{"formula": "Au8Ag3In2", "sg": "Cmmm", "case": "neutral Au-on-Ag antisite (12-fold site), 26-site supercell", "xc": "rev-vdW-DF2", "N(E) within ~0.4 eV of E_F [states/eV per atom]": 0.305}
{"formula": "Pd2Pt3Te", "sg": "C2/m", "xc": "vdW-DF3-opt2", "enthalpy of formation [eV per atom]": -0.06}
{"formula": "MgScAu2", "sg": "Fm-3m", "xc": "DFT-LDA", "N(E) within ~0.4 eV of E_F [states/eV per atom]": 0.534}
{"formula": "ScZrRuAg", "sg": "P4mm", "case": "(110) surface, 4.5 Å film", "xc": "HSEsol+SOC", "N(E) within ~0.2 eV of E_F [states/eV per atom]": 0.522}
{"formula": "ordered In0.875Al0.125", "sg": "Fm-3m", "case": "neutral vacant Al site, 32-atom host supercell, Al-rich regime", "xc": "DFT (r2SCAN)", "remark": "doubtful", "formation energy [eV]": -0.65}
{"formula": "ordered Cd0.5Hg0.5Se (010) surface", "sg": "Cm", "case": "6.5 Å slab", "xc": "HISS", "CBM depth below vacuum [eV]": 4.11}
{"formula": "SmRuGe (100) surface", "sg": "P4/nmm", "case": "8.5 Å slab", "xc": "PET-OMat-S (machine-learned potential)", "E_surf [J/m^2]": 1.29}
{"formula": "Sc3MnS6", "sg": "R3", "case": "Zr substitutional on Sc (site 1 of 3), 1 in every 9 substituted", "xc": "PBEsol+DMFT", "largest paramagnetic-state d-shell local moment at long times [μ_B]": 4.429, "largest equal-time local magnetic moment of any d shell [μ_B]": 4.480}
{"formula": "Ti5Si3", "sg": "P63/mcm", "xc": "DFT (PBEsol)", "N(E) within ~0.4 eV of E_F [states/eV per atom]": 0.694}
{"formula": "EuPt2", "sg": "Fd-3m", "case": "Co substitutional on Pt, 1 in every 16 substituted", "xc": "hybrid DFT (HSE06)", "remark": "doubtful", "total spin moment per cell [μ_B]": 59.21}
{"formula": "CoNiCu4 (010) surface", "sg": "Cm", "case": "6.1 Å slab", "xc": "DFT (r2SCAN)", "E_surf [J/m^2]": 1.94}
{"formula": "SrFeRuO6", "sg": "P312", "xc": "DFT (PBEsol)", "remark": "doubtful", "Hill shear modulus [GPa]": 44.16, "Hill-averaged Young's modulus [GPa]": 116.4, "largest local spin magnetic moment μ_spin [μ_B]": 1.732, "excess enthalpy over a mechanical mixture of P-31m SrRu2O6 and P-31m SrFe2O6 [meV atom⁻¹]": -28.80, "ν_H": 0.319, "v_L (polycrystal) [km s⁻¹]": 5.820}
{"formula": "Cs2SrSn2S4", "sg": "C2/m", "case": "(110) surface, 7.9 Å film", "xc": "DFT-LDA", "CBM depth below vacuum [eV]": 2.91}
{"formula": "SrNi2Mg3", "sg": "P6/mmm", "xc": "DFT (r2SCAN)", "lattice parameter along the a axis [Å]": 5.990, "cell length c [Å]": 3.974, "D_calc [g/cm^3]": 3.738, "average nearest-neighbor distance ⟨d_NN⟩ [Å]": 2.771, "average distance from Mg to its 8 nearest neighbors [Å]": 2.814}
{"formula": "Mg2Pt6B", "sg": "P4/mmm", "case": "neutral Pt-on-Mg antisite, 36-atom cell, from the pure elements", "xc": "DFT (PBEsol)", "formation energy [eV]": 3.06}
{"formula": "LaGe5", "sg": "Immm", "case": "neutral vacant La site, 24-site supercell", "xc": "DFT (PBEsol)", "N(E) within ~0.4 eV of E_F [states/eV per atom]": 0.450}
{"formula": "iron monoboride", "sg": "Cmcm", "case": "Li substitutional on Fe, 1 in every 12 substituted", "xc": "PBEsol+DMFT", "largest paramagnetic-state d-shell local moment at long times [μ_B]": 0.959, "largest equal-time local magnetic moment of any d shell [μ_B]": 1.920}
{"formula": "C2BiO3", "sg": "C2/m", "case": "neutral vacant C site, 36-site supercell", "xc": "OFR2", "calculated widest band gap in the vicinity of the Fermi level [eV]": 1.795, "calculated gap between the highest occupied and lowest unoccupied levels [eV]": 1.795}
{"formula": "ScSe2", "case": "neutral vacant Se site (3-fold site) in a sheet, 36-site supercell", "xc": "HISS", "CBM depth below vacuum [eV]": 3.97}
{"formula": "Co4Ni5 (001) surface", "sg": "I4/mmm", "case": "6.9 Å slab", "xc": "r²SCAN+rVV10", "work function [eV]": 4.71}
{"formula": "Sr3TaGa2O9", "sg": "P-3m1", "xc": "SCAN+rVV10", "N(E) within ~0.4 eV of E_F [states/eV per atom]": 0.438}
{"formula": "RuSn2", "sg": "I4/mcm", "case": "W substitutional on Sn, 1 in every 16 substituted", "xc": "optB88-vdW", "N(E) within ~0.4 eV of E_F [states/eV per atom]": 0.596}
{"formula": "Zr5Pb3Te", "sg": "P63/mcm", "case": "Ti substitutional on Zr (8-fold site), 1 in every 20 substituted", "xc": "DFT (PBEsol)", "N(E) within ~0.4 eV of E_F [states/eV per atom]": 0.525}
{"formula": "stannite CZTSe", "case": "Hf substitutional on Sn, 1 in every 5 substituted", "xc": "DFT (r2SCAN)", "substitutional energy [eV]": -2.23}